MgPb (space group P4/mmm), +1.2% biaxial strain in the (001) plane by DFT (PBE) -> lowest zone-center optical phonon frequency (negative if imaginary) 133.4 cm⁻¹
Hf6Co7Zn16 (space group Fm-3m) by DFT (PBE) -> a-axis lattice constant 11.93 Å